DFT results

crystal; symmetry; case; theory; remark; result
orthorhombic Co2RhNi3Mg6; Immm; +1% biaxial strain in the (001) plane; r2SCAN+SOC; -; "D(E) averaged from about 0.4 eV below to about 0.4 eV above EF 0.657 states/eV per atom; energy relative to the unstrained structure 1.850 meV per atom; average of the two in-plane principal stresses (tension taken as positive) 2.117 GPa"
orthorhombic Ca6Ni2PdIn3; Cmmm; -; DFT (LDA); -; D(E) averaged from about 0.4 eV below to about 0.4 eV above EF 0.629 states/eV per atom
triclinic FeN4; P-1; -; TM; doubtful: the average over energy may be far from the value at the Fermi level itself, and can even change the other way; D(E) averaged from about 0.4 eV below to about 0.4 eV above EF 0.297 states/eV per atom
Ga3NPBi; P1; -; optB88-vdW; -; D(E) averaged from about 0.4 eV below to about 0.4 eV above EF 0.221 states/eV per atom
tetragonal LaScCo4Ni2C2; I4/mmm; -; DFT (LDA); -; D(E) averaged from about 0.4 eV below to about 0.4 eV above EF 0.682 states/eV per atom
HfVTa4Nb4; P-1; -; DFT-HSE06; -; "D(E) averaged from about 0.4 eV below to about 0.4 eV above EF 1.032 states/eV per atom; highest Γ-point phonon frequency of the simulation cell 205.2 cm-1; energy of mixing ΔE_mix (reference states: VTa2Nb2 and HfTa2Nb2, both in space group C2/m) 3.058 meV per atom"
monoclinic AuSn; P2/m; -; HISS; -; D(E) averaged from about 0.4 eV below to about 0.4 eV above EF 0.334 states/eV per atom
ZrTaSn2S8; C2/m; -; DFT-HSE06; -; D(E) averaged from about 0.4 eV below to about 0.4 eV above EF 0.215 states/eV per atom